{"compound": "polar orthorhombic (Pca21) ZrO2 with Sn on 6.25% of the cation sites", "system": "(111) film at 0% biaxial strain, one quasi-random Zr30Sn2O64 cell, uniform polarization reversal with oxygen crossing the cation planes, through Pbcm", "method": "LDA", "remark": "the same calculation in r2SCAN+rVV10 missed its lab check; real films switch at far lower fields", "ideal coercive field from the steepest point of the switching energy profile, forward [MV/cm]": 14.5, "intrinsic coercive field from the maximum slope of the switching path, backward [MV/cm]": 14.8}
{"compound": "polar orthorhombic (space group No. 29) ZrO2 co-substituted with Y (3.12% of cation sites) and Gd (3.12% of cation sites) plus compensating O-site vacancies (1.56% of O sites)", "system": "no applied stress, one quasirandom Zr30YGdO63 supercell, single-domain homogeneous reversal by way of the T phase (P4_2/nmc)", "method": "LDA", "remark": "the same calculation in r2SCAN+rVV10 missed its lab check; real films switch at far lower fields", "ideal coercive field from the steepest point of the switching energy profile, forward [MV/cm]": 8.5, "intrinsic coercive field from the maximum slope of the switching path, backward [MV/cm]": 7.8}
{"compound": "polar Pca2₁ phase of ZrO2 with 6.25 cat.% Mg and 6.25 cat.% W", "system": "zero external stress, single Zr28Mg2W2O64 SQS cell, concerted ferroelectric switching by O migration across the cation layers via Pbcm", "method": "PBEsol", "remark": "the same calculation in r2SCAN+rVV10 missed its lab check; real films switch at far lower fields", "ideal coercive field from the steepest point of the switching energy profile, forward [MV/cm]": 14.4, "intrinsic coercive field from the maximum slope of the switching path, backward [MV/cm]": 13.6}
{"compound": "wurtzite Al0.75Sc0.25N with Zn on 2.08% of the cation sites and Hf on 2.08% of the cation sites", "system": "stress-free, one quasi-random Al34Sc12HfZnN48 cell, uniform polarization reversal through the layered hexagonal structure", "method": "LDA", "remark": "the same calculation in r2SCAN+rVV10 missed its lab check; real films switch at far lower fields", "ideal coercive field from the steepest point of the switching energy profile, forward [MV/cm]": 12.3, "intrinsic coercive field from the maximum slope of the switching path, backward [MV/cm]": 11.5}